First-principles data

Ti3VFe4Sb4 (P-43m); r²SCAN; shear modulus 63 GPa; Young's modulus 155 GPa